Computed values

1. TiSn₃O₈ (space group Pc), start: r²SCAN, carriers: electrons: G₀W₀@r2SCAN G0W0 electron effective mass along the lightest direction 0.23 mₑ, G0W0 electron effective mass along the heaviest direction 6.64 mₑ, assured electron density-of-states effective mass (G0W0) 0.51 mₑ, electron Fermi-surface complexity factor from one-shot GW 1.6, assured electron complexity factor (G0W0) 1.6
2. LaRhC (space group P4₂/mmc): r2SCAN bulk modulus B 128 GPa
3. GaGe₂As (space group R3m): r2SCAN+rVV10 bulk modulus B 73 GPa
4. Mn₂Fe₃Ni₃ (space group R3̄m): r2SCAN average volume per atom 12 Å³ per atom
5. InP₆N₁₁ (space group Cm): HSE06 average volume per atom 11 Å³ per atom
6. MgBeSiO₄ (space group R3): r2SCAN average volume per atom 10 Å³ per atom
7. CuNiO₂ (space group I4₁/amd): HSEsol highest magnetic moment on any atom 1.66 μB, net magnetization 0.00 T, magnetic energy difference ΔE = E_other − E_FM (lowest-energy other order) -97 meV per magnetic atom
8. Be₅Si₂N₆ (space group C2/c): r2SCAN average volume per atom 8 Å³ per atom
9. Sc2H2S (space group P63/mmc): phonons alone in r2SCAN, at 300 K r2SCAN electron mean free path at 300 K 10.2 nm
10. Zr₄C₃ (space group C2/c), spin-orbit: if heavy: phonons alone in r2SCAN, at 300 K r2SCAN electron-phonon resistivity at 300 K, SOC-corrected where applicable 23.76 uOhm cm, r2SCAN electron mean free path at 300 K, including any spin-orbit correction 11.0 nm
11. AcMoO₃ (space group Pnma): r2SCAN+U shear modulus μ 68 GPa, modulus of elasticity in tension 180 GPa
12. monoclinic zinc diarsenide: r2SCAN+rVV10 net magnetic moment μ 0.0 μB per atom
13. Tl4Si2Te5Se (space group P21): HSE06 calculated smallest valence-to-conduction band separation at the same k-point 1.06 eV
14. (101̄7) CsScTe₂ surface (space group R3̄m): r2SCAN+rVV10 surface energy 0.4 J/m^2
15. Cs₂RbVTe₃Se (space group Pmn2₁): HSE06 calculated smallest valence-to-conduction band separation at the same k-point 1.67 eV
16. WBe₂ (space group Fd3̄m): r2SCAN average volume per atom 10 Å³ per atom
17. Zn2InPSe2 (space group P3m1), temperature: 300: r2SCAN+rVV10 lattice contribution to the thermal conductivity at 300 K, maximized over direction (Boltzmann equation, r2SCAN functional) 14.44 W/(m K), r2SCAN-BTE orientationally averaged lattice thermal conductivity at 300 K in the isotopically pure limit 14.40 W/(m K), relative weight of four-phonon processes in the scattering of heat-conducting phonons at 300 K (r2SCAN Boltzmann transport) 16.6 %, phonon mean-free-path at a normalised accumulated thermal conductivity of 0.5 at 300 K (Peierls–Boltzmann equation, r²SCAN) 120.2 nm, lattice thermal conductivity κ_a at 300 K from r2SCAN BTE calculations 14.44 W/(m K), κ_ph(300 K) parallel to b from the Peierls–Boltzmann equation at the r²SCAN level 14.44 W/(m K)
18. KCd₃InTe₅ (space group P2₁3): HSE06 calculated band gap 2.4 eV
19. ZrNiGe (space group Pnma): r2SCAN phonon mean-free-path at a normalised accumulated thermal conductivity of 0.5 at 300 K (Peierls–Boltzmann equation, r²SCAN) 38.1 nm, relative weight of four-phonon processes in the scattering of heat-conducting phonons at 300 K (r2SCAN Boltzmann transport) 5.1 %, increase in κ_L from natural abundance to isotopically pure at 300 K in r2SCAN 5.8 %
20. InAl2BiSb2 (space group P-4m2), (001) surface: r2SCAN+rVV10 surface energy 0.7 J/m^2
21. V4Mn3Al (space group R3m): r2SCAN net magnetic moment μ 0.4 μB per atom
22. CsHgScSe₃ (space group P2₁/m): HSEsol high-frequency relative permittivity 5.92, lowest optical phonon frequency ω_opt(Γ) 30 cm^-1, highest phonon frequency at Γ with the non-analytical term correction 279 cm^-1
23. barium iodate (space group C2): DD-r2SCANH with spin-orbit coupling calculated band gap 6.6 eV
24. (110) Hf₂IrAl₃ surface (space group Ama2): r2SCAN work function φ 3.9 eV
25. GaGe2SbTe6 (space group R3), temperature: 600, bands: hse06, carriers: electrons, doping: 19: phonons at Γ and the response to a field (r2SCAN+rVV10) ε_static as supplied to AMSET 31.0, polar phonon effective energy ħω_eff 16 meV
26. Y4ZrIr2 (space group C2/c): r2SCAN electrical resistivity of a square nanowire 8 nm wide at 300 K (r2SCAN) 196.0 uOhm cm
27. Ge3As4 (space group I-42m): r2SCAN shear modulus μ 33 GPa, modulus of elasticity in tension 82 GPa
28. (001) PbP surface (space group Pmma): r2SCAN work function φ 3.8 eV
29. Mg₂TeSe (space group P6₃/mmc): a fit to the RPA's screening (on r2SCAN's bands) screening parameter μ 1.20 Å⁻¹
30. (100) TiWO₄ surface (space group P2₁/c): r2SCAN+rVV10 surface energy 1.6 J/m^2
31. GdTaO₃ (space group Amm2): HSE06 calculated band gap 2.4 eV
32. Ag₂CdGeS₄ (space group I4̄2m), temperature: 300: r2SCAN lattice contribution to the thermal conductivity at 300 K, maximized over direction (Boltzmann equation, r2SCAN functional) 0.66 W/(m K), r2SCAN-BTE orientationally averaged lattice thermal conductivity at 300 K in the isotopically pure limit 0.60 W/(m K), relative weight of four-phonon processes in the scattering of heat-conducting phonons at 300 K (r2SCAN Boltzmann transport) 36.5 %, phonon mean-free-path at a normalised accumulated thermal conductivity of 0.5 at 300 K (Peierls–Boltzmann equation, r²SCAN) 5.7 nm, lattice thermal conductivity κ_a at 300 K from r2SCAN BTE calculations 0.66 W/(m K), κ_ph(300 K) parallel to b from the Peierls–Boltzmann equation at the r²SCAN level 0.66 W/(m K)